{"formula": "Ni/Si-terminated NiSi(111) with adsorbed SiCl3CH3", "xc": "rev-vdW-DF2", "remark": "this method missed its lab check", "adsorbate binding energy (negative = attractive) [eV]": -0.45, "formation energy ΔEf with respect to gaseous CH4, SiH4, HCl and H2 [eV]": -2.83}
{"formula": "CH2CO* dissociation into CH2* and CO* on Mo(321)", "xc": "rev-vdW-DF2", "breaking C–C bond length in the transition state [Å]": 2.18, "imaginary frequency of the transition state (magnitude, rigid slab) [cm⁻¹]": 304, "Q_ads^TS (Bader, net) [e]": -1.49, "ZPE correction to the forward barrier [eV]": -0.08}